First-principles data

Compound  Space group  Functional  Result
Mg2MnN3  Cmc2_1, #36  HSE06  calculated smallest direct gap 1.85 eV
SrTi(AsO4)2  P-3, #147  HSE06  calculated smallest direct gap 4.52 eV; calculated band gap with SOC 4.30 eV
Cs3K2CuSb2  R-3m  HSE06  calculated smallest direct gap 2.15 eV; calculated band gap with SOC 1.71 eV; calculated lowest direct bandgap including spin-orbit interaction 1.98 eV
Fr2KYbF6  Fm-3m, #225  HSE06  calculated smallest direct gap 6.79 eV
K2EuTa5O15  Pbam, #55  HSE06  calculated smallest direct gap 2.37 eV
AuGaCr4S8  F-43m, #216  HSE06  calculated smallest direct gap 1.55 eV; calculated band gap with SOC 1.52 eV
Tl2ScPuSe4  P2/m, #10  HSE06  calculated smallest direct gap 1.78 eV
PbPu(HF2)2F4  C2/m, #12  HSE06  calculated smallest direct gap 3.27 eV
vanadium tetrachloride (VCl4)  P-1, #2  HSE06  calculated smallest direct gap 2.12 eV
Fr2SiTe4  C2/m, #12  r2SCAN+rVV10  calculated smallest direct gap 1.57 eV; calculated band gap with SOC 1.43 eV; calculated lowest direct bandgap including spin-orbit interaction 1.52 eV
Ti2Ni2AlSb  I-42d, #122  r2SCAN  calculated smallest direct gap 0.70 eV; calculated band gap with SOC 0.69 eV
Tl4PoSe4  C2/m, #12  HSE06  calculated smallest direct gap 0.87 eV; calculated band gap with SOC 0.00 eV